Simulation summary

r2SCAN+D3(BJ)-ATM gives a neutral missing As atom (VAs) in trigonal NbZrCAs (P-3m1) (32 atoms/cell) a density of states N(E) averaged over approximately E_F ± 0.4 eV of 0.293 states/eV per atom.

GW (G0W0@HSE06) gives monoclinic ordered CuAlS₁.₅Te₀.₅ (C2) a theoretical VBM–CBM gap of 2.4 eV.